Simulation summary

According to vdW-DF-cx, a (100) slab of Ir-Rh-Co compound IrRhCo$_2$ (space group I$\bar{4}$m2) (5.4 Å film) (remark: doubtful: it includes the strain energy of another functional's geometry) has a surface energy of 3.4 J/m².
At the DFT-PBEsol level, a (101) slab of PtGaSi (platinum gallium silicide) (space group P4/nmm) (10.1 Å film) shows a surface energy of 1.1 J/m².
At the DFT (LDA) level, a (100) slab of Sc$_5$GeTe$_4$ (space group I4/m) (4.6 Å film) (remark: doubtful: it includes the strain energy of another functional's geometry) shows a surface energy of 0.9 J/m².
According to DFT-r2SCAN, a (100) slab of HfCuGeSi (space group P4/nmm) (11.1 Å film) has a surface energy of 1.9 J/m².